Calculated properties

SnIn$_{2}$ (R$\bar{3}$m) by r²SCAN => Sn 5p orbital occupancy per atom 2.5, band center ε_5p − E$_{F}$ of occupied Sn states -2.70 eV